Computed values

crystal  case  functional  remark  NQCC C_Q for ¹⁷O [MHz]  electric-field-gradient (EFG) asymmetry η
a-In–Ga–Zn–O with cation ratio In:Ga:Zn = 3:2:1  O atom (bonded to 3 In and 1 Ga; 3.81 Å from the defect) at an O vacancy holding two H (charge 0; as two H on metals; the missing O was bonded to 2 In and 1 Ga; nearest metals Ga at 2.0 Å, In at 2.0 Å, In at 2.2 Å, Ga at 3.2 Å and Ga at 3.4 Å)  DFT (r2SCAN)  such values missed their lab check; a learned potential made the glass  -2.02  0.75